[CHGNet 0.3.0+D3(BJ) (machine-learned potential)] CdGa4As4Se (R3m), +3% strain applied along the [11-20] axis: volume = 23.6 Å³ per atom
[r2SCAN+D3(BJ)] C10H6Br2AgI4N2 (P-1): density of states within about 0.4 eV of the Fermi level = 0.113 states/eV per atom
[DFT (PBEsol)] Ni12AlBi3 (P4/mmm): density of states within about 0.4 eV of the Fermi level = 0.745 states/eV per atom, shear modulus (Hill average) = 66.03 GPa, Young's modulus (Hill average) = 175.6 GPa, elastic constant C11 = 252.2 GPa, elastic constant C12 = 126.1 GPa, elastic constant C13 = 139.9 GPa
[hybrid DFT (HSE06)] Sr2Zr3O8 (C2/m), under 4 GPa: lattice constant a = 11.65 Å, lattice constant b = 6.510 Å, lattice constant c = 5.440 Å, density = 4.972 g/cm³, mean distance to the nearest neighbour = 2.118 Å, shortest distance from Zr to its first shell of neighbours = 2.033 Å
[DFT (r2SCAN)] Ir3CuAl3 (R3m), -2.4% isotropic strain within the (10-10) plane: lattice constant c = 43.24 Å, density = 12.53 g/cm³, mean distance to the nearest neighbour = 2.542 Å, shortest distance from Al to its first shell of neighbours = 2.492 Å, longest distance from Al to its first shell of neighbours = 2.797 Å, strain normal to the (10-10) plane = 1.691 %
[SCAN] ZrTa2SnSe8 (P2/m) (remark: doubtful: it includes the strain energy of another functional's geometry): formation energy = -0.86 eV per atom
[GFN1-xTB (tight binding)] NiAs-type AlAs (P6_3/mmc), -2% isotropic strain within the (0001) plane (remark: doubtful: it relaxed to a cell whose proportions differ from the given one's by over 8%): energy relative to the unstrained cell = 6.885 meV/atom, mean in-plane stress, positive in tension = -3.073 GPa
[hybrid DFT (HSE06)] TiW2Al5 (P4/mmm): formation energy = -0.19 eV per atom
[DFT (PBEsol)] Li2CdIn (Fm-3m): elastic constant C44 = 43.14 GPa, Poisson's ratio (Hill average) = 0.244
[DFT (PBEsol)] Pb3Zn4Te7 (Cm): volume = 34.0 Å³ per atom
[WC] ordered Ta0.5Nb1.5AsN (Cm) (remark: doubtful: it includes the strain energy of another functional's geometry): formation energy = -0.76 eV per atom
[hybrid DFT (HSE06)] BaSrYFeO6 (F-43m): largest spin moment on one atom = 2.829 μB
[hybrid DFT (HSE06)] InBiSe2 (R3m), 55% unlike-species pairs, R3m ordering: theoretical band gap = 0.58 eV
[hybrid DFT (HSE06)] Cu3SbS4 (P-43m), P-42m configuration (remark: doubtful: a label or description may not fit the structure that was computed): density of states within about 0.4 eV of the Fermi level = 0.122 states/eV per atom
[rVV10] HfVSe2Te2 (Cm): volume = 26.4 Å³ per atom
[PET-OMat-S (machine-learned potential)] NiZn2Cu5 (Pmmm): volume = 12.2 Å³ per atom
[hybrid DFT (HSE06)] In3AsS3 (Cm), -2.25% isotropic strain within the (010) plane: volume = 27.4 Å³ per atom
[SCAN+rVV10] CsLiLaRuO6 (F-43m): density of states within about 0.2 eV of the Fermi level = 0.526 states/eV per atom
[hybrid DFT (HSE06)] wurtzite MgTe, -3% strain applied along the [11-20] axis: mean electron effective mass = 0.18 electron masses
[DFT (LDA)] Sc4Ru2NiGa (R-3m): density of states within about 0.2 eV of the Fermi level = 0.534 states/eV per atom
[vdW-DF-C09] Au5AsS4 (P-1) (remark: doubtful: it includes the strain energy of another functional's geometry): formation energy = 0.04 eV per atom
[DFT (r2SCAN)] TiCoNiAl (P4/nmm) (remark: doubtful: it includes the strain energy of another functional's geometry): energy relative to the F-43m order = 138.9 meV/atom
[DFT (PBEsol)] CoPt2Cu2 (P-3m1): lattice constant a = 2.665 Å, lattice constant c = 10.52 Å, density = 14.79 g/cm³, mean distance to the nearest neighbour = 2.561 Å, shortest distance from Pt to its first shell of neighbours = 2.603 Å, longest distance from Pt to its first shell of neighbours = 2.665 Å
[DFT (PBEsol)] Cd5HgS3TeSe2 (Cm), -0.8% isotropic strain within the (001) plane: volume = 27.3 Å³ per atom
[DFT (PBEsol)] SrAuTeF (P4/nmm) (remark: without LO-TO splitting): highest zone-center phonon frequency = 247 cm⁻¹
[hybrid DFT (HSE06)] ordered In0.5Sc0.5N (P-3m1), 50% unlike-species pairs, P-3m1 ordering: lattice constant a = 3.731 Å, lattice constant c = 9.297 Å, density = 5.564 g/cm³, mean distance to the nearest neighbour = 2.154 Å
[DFT (r2SCAN)] CuO (R3m), +2.4% biaxial (0001) strain at constant perpendicular cell length: theoretical band gap = 0.00 eV
[DFT (r2SCAN)] Co2Ga2Ge (P-3m1), +2% biaxial strain in the (0001) plane, other dimensions held: density of states within about 0.2 eV of the Fermi level = 0.689 states/eV per atom, mean in-plane stress, positive in tension = 6.993 GPa
[DFT (PBEsol)] Sn3Pb4SeTe6 (C2/m): formation energy = -0.35 eV per atom
[DFT (PBEsol)] ordered Mg0.25Cd0.25Zn0.5O (Pm), +2% isotropic strain within the (010) plane (remark: doubtful): long-wavelength refractive index (mean over directions) = 2.313
[optB88-vdW] CrCo3S4 (P-43m) (remark: doubtful: the average over energy may be far from the value at the Fermi level itself, and can even change the other way): density of states within about 0.2 eV of the Fermi level = 0.950 states/eV per atom
[PET-MAD-S 1.6 (machine-learned potential)] TaTiMoPd (P4mm), +4.5% shear strain between [100] and [001]: energy relative to the unstrained cell = 6.455 meV/atom, shear stress = 2.777 GPa